crystal; case; method; remark; result
alpha-quartz SiO2; (V_Si–S_O) defect complex, charge -2, atom: O with 1 Si at 1.62 Å and 1 S at 1.71 Å, 1.4 Å from the defect; DFT (r2SCAN); -; "O Bader charge q (ground state) -1.35 e; O Bader charge variation ΔQ with respect to the perfect lattice 0.27 e"
amorphous Al2O3 with 7.2 OH per nm²; "surface O atom (bonded to H and Al, and to Al of the adsorbate; 0.1 Å below the adsorbate-free surface's top heavy atom) beside intact adsorbed AlMe2Cl, coverage 0.90 per nm²"; r2SCAN on r2SCAN+rVV10 geometries; "one small patch, and a learned potential made the glass; the surface is metastable, as it has a lower form; a bond of the surface opens"; "ground-state QTAIM charge of O -1.53 e; Q_Bader of O (final state, incl. core-hole charge) -1.05 e"
hydroxylated monoclinic HfO2(-111), with 2.3 terminal OH and 2.3 bridging OH per nm²; "surface O atom (bonded to Hf, and to Hf of the adsorbate; accepting an H bond from O; level with the adsorbate-free surface's top heavy atom) beside the adsorbed product of the step O-Hf(NMe2)3* → O-HfH(NMe2)2* + MeN=CH2 (earlier: Hf(NMe2)4 binds at O-H and loses NMe2 as HNMe2), coverage 0.76 per nm²"; r2SCAN on r2SCAN+rVV10 geometries; the product may have lower forms; "ground-state QTAIM charge of O -1.24 e; Q_Bader of O (final state, incl. core-hole charge) -0.74 e"